Calculated properties

Cu3Au-type Ir3Zr / r²SCAN / hyperbolic bandwidth 0.00 eV / C* value in CIELAB colour space 7 / CIELAB L* 75 / color coordinate a* 6 / CIE 1976 colour parameter b* -4 / lowest plasma energy ħω_p over all polarisations 6.25 eV
DyNi4Th (Pmmm) / r²SCAN / hyperbolic bandwidth 0.00 eV / C* value in CIELAB colour space 3 / CIELAB L* 82 / color coordinate a* -1 / CIE 1976 colour parameter b* 3 / lowest plasma energy ħω_p over all polarisations 2.86 eV
Se2Sn3Ta (P63/mmc) / r²SCAN / hyperbolic bandwidth 0.19 eV / C* value in CIELAB colour space 10 / CIELAB L* 88 / color coordinate a* -1 / CIE 1976 colour parameter b* 10 / lowest plasma energy ħω_p over all polarisations 3.07 eV
Li2PdSn (F-43m) / r2SCAN+rVV10 / hyperbolic bandwidth 0.00 eV / C* value in CIELAB colour space 44 / CIELAB L* 92 / color coordinate a* -8 / CIE 1976 colour parameter b* 44 / lowest plasma energy ħω_p over all polarisations 7.39 eV